First-principles data

formula  system  method  remark  ionization potential [eV]
BrGeN  free-standing 2D crystal  MS2  -  6.6
WO2  sheet  PBEsol  -  6.4
Ge2SSe  sheet, +1% biaxial strain in its plane  PBE  doubtful  4.5
Bi2Sb4Te9  free-standing 2D crystal  rSCAN  -  5.3
GeBiSbTe4  sheet, +1% biaxial strain in its plane  PBE  doubtful  4.7
gold monochloride  free-standing 2D crystal, lattice fixed to that of AuBr  PBE0@PBE  -  6.8
ordered ZrSe1.5Te0.5  free-standing 2D crystal  PBE  -  5.7
BaGeO2  free-standing 2D crystal, lattice fixed to that of PbGeO2  r2SCAN  -  3.2
AlS  sheet, on the lattice of AlSe  PBEsol  -  5.4
MoSSe  free-standing 2D crystal  revPBE  -  5.5
Bi3SbTe6  free-standing 2D crystal, +0.5% uniaxial strain along the shortest lattice vector  HSE06@PBE  -  5.5
AuHO2  free-standing 2D crystal  PW91  doubtful  6.6
SnSSe  sheet, +2.4% uniaxial strain along a shortest lattice vector  r2SCAN  doubtful  6.7
tin(IV) selenide  free-standing 2D crystal  HSE06  -  6.6
MoS4Se2W2  free-standing 2D crystal, in-plane strain: +1.5%, biaxial  PBEsol  doubtful  5.9
ordered Cd0.5Zn0.5Cl2  free-standing 2D crystal  HSE06@PBE  -  8.9
InSbSeTe2  free-standing 2D crystal  TPSS  -  5.1
antimony tritelluride  free-standing 2D crystal, in-plane strain: -1%, biaxial  r2SCAN  -  4.8
ordered In0.75Ga0.25Se0.75S0.25  free-standing 2D crystal, in-plane strain: -2.4%, biaxial  HSE06@PBE  doubtful  6.3
In3SSe2  free-standing 2D crystal, in-plane strain: +0.5%, biaxial  r2SCAN  doubtful  6.3
lead(II) selenide  free-standing 2D crystal  HSE06@PBE  -  4.6
BiGeS4Sb  free-standing 2D crystal, in-plane strain: +1.6%, biaxial  LAK  doubtful  6.2
ordered WS1.5Se0.5  free-standing 2D crystal  PBEsol  doubtful  5.4
ordered In0.5Ga0.5S  free-standing 2D crystal, +1% uniaxial strain along the shortest lattice vector  PBE0@PBE  -  7.2